According to transition-state theory on HSE06-D3(BJ)//r2SCAN+rVV10, MoCl5 adsorbed on a full inhibitor layer of 1,3-dimethylimidazol-2-ylidene (bound by IMe + H* → C5H9N2*; 0.7 per nm²) on amorphous SiO2 with 4.1 OH per nm² (1.45 nm² cell, gas at 10 Pa) (remark: not checked against measurements; one patch of a glass that a learned potential made; the slab has a lower form; with estimated vibrations) has a log10 of the equilibrium fractional coverage of the molecular (non-dissociated) precursor state at 400 °C, ignoring its reactions of 0.0. According to transition-state theory on optB88-vdW//r2SCAN+rVV10, tetrakis(dimethylamido)hafnium adsorbed on a full inhibitor layer of diethyl sulfide (bound by Et2S → C2H5S* + C2H5*; 2.7 per nm²), less one molecule per cell, on bare W(110) (1.48 nm² cell, gas at 10 Pa) (remark: not checked against measurements; with estimated vibrations) has a log10 of the equilibrium fractional coverage of the molecular (non-dissociated) precursor state at 250 °C, ignoring its reactions of -5.4. At the transition-state theory on r2SCAN+rVV10 level, Mo(CO)6 adsorbed on a full inhibitor layer of CF3COOH (bound by CF3COOH + NH2* → C2O2F3* + NH3; 3.4 per nm²) on NH$_{2}$/NH-terminated amorphous Si$_{3}$N$_{4}$ (4.3 NH$_{2}$/nm², 4.3 NH/nm²) (lateral cell area 1.16 nm², under 10 Pa of gas) (remark: not checked against measurements; one patch of a glass that a learned potential made; the slab has a lower form; with estimated vibrations) shows a log10 of the equilibrium fractional coverage of the molecular (non-dissociated) precursor state at 250 °C, ignoring its reactions of -6.7. At the transition-state theory on HSE06-D3(BJ)//r2SCAN+rVV10 level, MoCl5 adsorbed on a full inhibitor layer of HCOOH (bound by HCOOH + OH* → CHO2* + H2O; 4.5 per nm²), less one molecule per cell, on amorphous Al$_{2}$O$_{3}$ with 7.2 OH/nm² (lateral cell area 1.11 nm², under 10 Pa of gas) (remark: not checked against measurements; one patch of a glass that a learned potential made; the slab has a lower form; with estimated vibrations) shows a log10 of the equilibrium fractional coverage of the molecular (non-dissociated) precursor state at 400 °C, ignoring its reactions of -1.5.